Simulation summary

| formula | symmetry | method | u_rms,∥c(Sr, 298 K) [Å] | r.m.s. amplitude of thermal vibration of Sr transverse to the c-axis at T = 298 K [Å] | u_rms,∥c(Ca, 298 K) [Å] | r.m.s. amplitude of thermal vibration of Ca transverse to the c-axis at T = 298 K [Å] | u_rms,∥c(P, 298 K) [Å] | r.m.s. amplitude of thermal vibration of P transverse to the c-axis at T = 298 K [Å] |
|---|---|---|---|---|---|---|---|---|
| SrCa2P2 | P-3m1 | r2SCAN+rVV10 | 0.102 | 0.111 | 0.111 | 0.100 | 0.106 | 0.096 |